We ran r2SCAN+rVV10 on the band of the Hf-N stretch of N bonded to two C, Hf and Zn (mixed with the skeletal bend at N bonded to two C, Hf and Zn; skeletal bend at Zn bonded to N and three O; one mode per cell) at the reacting site after the step Zn-O-H* + Hf(NMe2)4 → Zn-O-Hf(NMe2)3* + HNMe2 (earlier: ZnMe2 binds at O-H and loses Me as CH4, then H2O replaces the grafted group's Me with OH, releasing CH4) on low-cristobalite SiO2(101) (single-silanol coverage: 4.9 nm⁻²) (1.6 nm² surface cell) (remark: the product may have lower forms) and found that its mean length of the stretching bonds is 2.171 Å, its Cartesian force constant between the bond's two atoms (along the bond) is 9.8 eV/Å² and its share of the named motion in the band is 27 %.
When one Al adatom at the A step of Mg(0001), the step with a square microfacet is calculated with transition-state theory on RPBE with r2SCAN+rVV10's prefactor (remark: the same calculation in r2SCAN+rVV10 missed its lab check on barriers; the adatom is metastable, as it's lower once it enters or rearranges the surface), the rate per path of descending the step by a hop (25 °C) is 6.1e+06 s⁻¹, the rate per path of descending the step by a hop (100 °C) is 7.7e+07 s⁻¹, the rate per path of descending the step by a hop (250 °C) is 1.4e+09 s⁻¹ and the rate per path of descending the step by a hop (400 °C) is 6.9e+09 s⁻¹.
When an O atom (neighbours Zn at 1.95 Å (which has 5 O), In at 2.02 Å (5 O), In at 2.34 Å (6 O); 1.89 Å from the defect) at an O vacancy (charge +2; the missing O was bonded to 3 In and 1 Ga; nearest metals In at 2.1 Å, In at 2.5 Å, In at 2.5 Å, Ga at 2.8 Å and Ga at 3.7 Å) in amorphous In-Ga-Zn oxide (In:Ga:Zn = 3:2:1) (1 eV broadening, energy scale calibrated to ZnO's measured peak) is calculated with r2SCAN with a full core hole (remark: such values missed their lab check; a learned potential made the glass), the onset of the O K-edge absorption (where the cross-section reaches 0.25 Mb) is 530.49 eV, the centroid of the O K-edge absorption (over 528 to 548 eV) is 538.26 eV, the peak energy of the O K-edge absorption (1st of 4 peaks) is 533.3 eV, the peak energy of the O K-edge absorption (2nd of 4 peaks) is 539.1 eV, the peak energy of the O K-edge absorption (3rd of 4 peaks) is 542.9 eV and the peak energy of the O K-edge absorption (4th of 4 peaks) is 545.5 eV.
We ran r2SCAN with HSE06 band edges on Ga_In in ordered In0.25Al0.75P (P-43m, #215) (ordered structure, atoms exchanged with the bulk elements) (remark: not checked against measurements) and found that its formation energy with Fermi level in mid gap is -0.35 eV and its most stable charge with Fermi level in mid gap is 0.00 e.
We ran HSE06 (relaxed in HSE06) on two H trapped at one O vacancy in amorphous Ga–Zn–O with an Ga:Zn cation ratio of 5:1 (remark: a learned potential made the glass; not checked against measurements) and found that its standard deviation over sites of the lowest single-hop barrier (charge 0, from two H on metals to H2) is 0.22 eV.
When the gas-phase proton-transfer reaction GeH2Cl2 + H2 → GeH3Cl + HCl is calculated with ωB97M-V//ωB97X-D3(BJ), the reaction enthalpy at 298 K is 57.0 kJ/mol, the Gibbs energy of reaction at 100 °C and 1 bar is 49.7 kJ/mol, the Gibbs energy of reaction at 200 °C and 1 bar is 48.1 kJ/mol, the Gibbs energy of reaction at 300 °C and 1 bar is 46.7 kJ/mol and the Gibbs energy of reaction at 400 °C and 1 bar is 45.4 kJ/mol.
We ran rev-vdW-DF2 on the reaction 3/2 HfSi(s) + SiH3Cl(g) → 5/4 HfSi2(s) + 1/4 HfCl4(g) + 3/2 H2(g) (remark: this method missed its lab check, putting depositions too far uphill) and found that its electronic reaction energy is -0.55 eV, its reaction free energy with each gas at 1 bar (200 °C) is -0.94 eV, its reaction free energy with each gas at 1 bar (300 °C) is -1.00 eV and its reaction free energy with each gas at 1 bar (400 °C) is -1.08 eV.
When H transfer from adsorbed H2O to the surface, leaving adsorbed OH, on Ru(0001) already bearing 1.9 MeCp ligands per square nanometer (supercell area of 1.59 nm²) is calculated with rev-vdW-DF2 (remark: this method missed its lab check on clean surfaces' barriers), the activation barrier from the adsorbed reactant is 0.65 eV and the reverse activation barrier from the separately adsorbed products is 1.32 eV.